First-principles data

formula, symmetry, method, reflectivity (450 nm) [%], reflectivity (550 nm) [%], reflectivity (633 nm) [%], reflectivity (650 nm) [%]
WV₃, P4/mmm, r²SCAN, 52, 54, 55, 56
HfZrBiAs, P63mc, r²SCAN, 50, 44, 45, 44
CaPd4Al3, R-3m, r²SCAN, 51, 66, 69, 70
GaMnFe₂, P4/mmm, r²SCAN, 56, 59, 60, 61